Calculated properties

Crystal, Space group, System, Theory, Remark, Result
UNiSi, Pnma, -, r²SCAN, -, largest spin moment within a sphere 2.01 μB
Co-Ni-Pt compound CoNi₂Pt₈, C2/m, -, r2SCAN+SOC, -, magnetic anisotropy constant 1.04 MJ/m³; magnetic anisotropy energy 0.34 meV per magnetic atom; magnetic anisotropy field 5.2 T; magnetic hardness parameter 2.28; bound on the energy product 50 kJ/m³
tetragonal BaTiO₃, P4mm, europium on the barium site (EuBa), r2SCAN with HSE06 band edges, "By its imaginary polar vibration the perfect crystal would distort at 0 K, and these numbers are for the undistorted form", transition level below conduction band (0/-1) 0.03 eV
CaLa₂IrO₆ (calcium lanthanum iridium oxide), P2₁/c, -, r²SCAN, -, field gradient Vzz (Ir) -33.4 ×10²¹ V/m²; field gradient's asymmetry (Ir) 0.18; quadrupole coupling size (Ir) 660 MHz; highest NQR line (Ir) 332 MHz
La-Rh-Pt-Sn compound La₂Rh₃PtSn₄, P-4m2, -, r²SCAN, -, field gradient Vzz (Pt) 4.70 ×10²¹ V/m²; field gradient's asymmetry (Pt) 0.00
MgZnS2, R3m, -, r²SCAN, -, hole polaron mass 1.4 m_e
Sc-Au-Zn compound Sc₃Au₂Zn₉, Immm, -, r²SCAN, -, field gradient Vzz (Au) -2.48 ×10²¹ V/m²; field gradient's asymmetry (Au) 0.43; quadrupole coupling size (Au) 32.8 MHz; highest NQR line (Au) 16.9 MHz
Sb₄SiTe₇, P-3m1, p-type conduction, HSE06+SOC, -, Seebeck coefficient at 600 K (doping 1e+21 per cm³) 33 μV/K